First-principles data

According to RPBE ΔSCF on r2SCAN+rVV10 geometries, a surface Ru atom (bonded to H and 9 Ru, and to C and B of the adsorbate; 0.1 Å above the adsorbate-free surface's top heavy atom; one of 3 alike) beside intact adsorbed BMe3 on adsorbate-free Ru(0001) (adsorbed at a surface density of 0.99 × 10¹⁴ per cm²) (remark: its lab check passed, but had no case like this) has a Ru 3d5/2 binding energy (referenced to the Fermi level, calibrated to one measured line) of 279.81 eV and a ΔBE(Ru 3d5/2) vs. the substrate peak of -0.19 eV.

At the PBEsol on HSE06 geometries level, Al on Si's site next to Au on Si's site in diamond cubic Si (space group Fd-3m) (charge 0, spin 1, about C3v symmetry, nucleus: Al with 3 Si at 2.43 Å and 1 Au at 2.56 Å, part of the defect, 2.56 Å from the atom with the most spin) (remark: the ground state is unsure) shows a ²⁷Al quadrupolar coupling constant of 15.1 MHz and a net unpaired spin inside the atomic Voronoi polyhedron of 0.037 electrons.